First-principles data

| Compound | Space group | Case | Functional | Remark | Surface energy per unit area [J m⁻²] | experiment |
|---|---|---|---|---|---|---|
| CoAg | P-6m2 | (11-20) surface, 8.1 Å film | RPBE | doubtful: it includes the strain energy of another functional's geometry | 0.87 | - |
| NiAl2 | Immm | (001) surface plane, t_film = 8.0 Å | DFT-LDA | - | 1.81 | - |
| ordered NiP0.5As0.5 | P-6m2 | (11-20) surface plane, t_film = 3.5 Å | DFT (PBEsol) | - | 0.82 | - |
| TiSi3C4 | P3m1 | (11-20) surface, 6.3 Å film | r2SCAN meta-GGA | - | 2.37 | - |
| Fe2CoPd | P4/mmm | (110) surface, 5.8 Å film | DFT-LDA | doubtful: it includes the strain energy of another functional's geometry | 2.54 | - |
| Pd2Au3Ag | C2/m | (100) surface plane, t_film = 6.9 Å | DFT (PBEsol) | - | 1.21 | - |
| TiTaCoAl3 | Amm2 | (010) surface plane, t_film = 7.3 Å | MACE-MPA-0 (machine-learned potential) | - | 1.82 | - |
| CdHgSTe | P3m1 | (11-20) surface plane, t_film = 8.7 Å | DFT (PBE) | doubtful: it includes the strain energy of another functional's geometry | 0.08 | - |
| NiCuAl2 | P4/mmm | (110) surface plane, t_film = 6.2 Å | r2SCAN meta-GGA | doubtful: it includes the strain energy of another functional's geometry | 1.52 | - |
| MoGeSi | I4mm | (110) surface plane, t_film = 11.6 Å | revPBE | doubtful: it includes the strain energy of another functional's geometry | 1.79 | - |
| Fe2PtNi9 | P-3m1 | (0001) surface plane, t_film = 12.4 Å | DFT (PBE) | - | 2.11 | - |
| TaW2 | P-3m1 | (10-10) surface plane, t_film = 3.9 Å | PET-MAD-S 1.6 (machine-learned potential) | - | 3.40 | - |
| aluminium oxide | R-3 | (11-20) surface plane, t_film = 7.3 Å | SevenNet-l3i5 (machine-learned potential) | - | 1.61 | Al2O3 (phase not stated): mean surface energy 0.905 J/m² (face) |
| zirconium oxide | P4_2/nmc | (100) surface plane, t_film = 9.0 Å | DFT (PBE) | - | 1.45 | ZrO2 (tetragonal, P42/nmc): mean surface energy 0.9 J/m² (powder, nanostructure, surface enthalpy, nanocrystalline, area from XRD crystallite size, oxide melt solution calorimetry) |
| CoNiSi2 | P2_1 | (100) surface plane, t_film = 13.2 Å | DFT (PBEsol) | - | 2.18 | - |
| WP | I41md | (110) surface, 3.4 Å film | DFT (PBEsol) | - | 2.23 | - |